chalcopyrite CuAlS2 (I-42d), +4.5% uniaxial strain along [100] by DFT-PBE => harmonic mean of the directional hole effective masses 0.741 m0, energy difference ΔE with respect to the unstrained lattice 7.131 meV/atom, axial stress under uniaxial loading (tensile positive) 2.823 GPa; vs experiment: unstrained CuAlS2 (I-42d): hole mass 1.1 m_e (single crystal, heavy holes, topmost valence band V1, from exciton translation mass 1.0-1.3, exciton reflectivity analysis)
GaAl2SbAs2 (I-4m2), at 6 GPa by DFT (LDA) => harmonic mean of the directional hole effective masses 0.193 m0
Sc3InN4 (R-3m, #166), +1.6% biaxial strain in the (0001) plane by DFT-PBEsol => harmonic mean of the directional hole effective masses 0.551 m0
InGa2AlO6 (R3, #146), +1% biaxial strain in the (0001) plane by DFT-PBE (remark: doubtful) => harmonic mean of the directional hole effective masses 1.803 m0
SnMgO2, sheet, -2% biaxial strain in its plane by DFT-PBE (remark: doubtful) => harmonic mean of the directional hole effective masses 1.527 m0
W3MoS12 (P4, #75) by DFT-PBEsol => harmonic mean of the directional hole effective masses 2.219 m0
silicon carbide (P6_3/mmc, #194) by DFT (LDA) => harmonic mean of the directional hole effective masses 0.584 m0; vs experiment: SiC (4H, P63mc): hole mass 1 m_e (density-of-states)
scandium aluminate (R3, #146), -1.5% biaxial strain in the (0001) plane by DFT-PBEsol (remark: doubtful) => harmonic mean of the directional hole effective masses 3.299 m0